La$_3$TiAl$_8$ (R3m) | r2SCAN | La 5d partial density of states at the Fermi level per eV per La atom: 0.65 | La 4f partial density of states at the Fermi level per eV per La atom: 0.084 | Ti 3d partial density of states at the Fermi level per eV per Ti atom: 0.93 | Al 3p partial density of states at the Fermi level per eV per Al atom: 0.27
La$_5$SnBi$_4$ (I4/m) | r2SCAN+rVV10 | La 5d partial density of states at the Fermi level per eV per La atom: 0.30 | La 4f partial density of states at the Fermi level per eV per La atom: 0.089 | Sn 5s partial density of states at the Fermi level per eV per Sn atom: 0.005 | Sn 5p partial density of states at the Fermi level per eV per Sn atom: 1.59 | Bi 6s partial density of states at the Fermi level per eV per Bi atom: 0.003 | Bi 6p partial density of states at the Fermi level per eV per Bi atom: 0.31
La$_2$Ir$_5$Ge$_3$ (Ibam) | r2SCAN | La 5d partial density of states at the Fermi level per eV per La atom: 0.58 | La 4f partial density of states at the Fermi level per eV per La atom: 0.087 | Ir 5d partial density of states at the Fermi level per eV per Ir atom: 0.54 | Ge 4s partial density of states at the Fermi level per eV per Ge atom: 0.054 | Ge 4p partial density of states at the Fermi level per eV per Ge atom: 0.28
Nb$_5$Ir$_4$Pt (P4/mmm) | r2SCAN | Nb 4d partial density of states at the Fermi level per eV per Nb atom: 0.93 | Ir 5d partial density of states at the Fermi level per eV per Ir atom: 0.39 | Pt 5d partial density of states at the Fermi level per eV per Pt atom: 0.22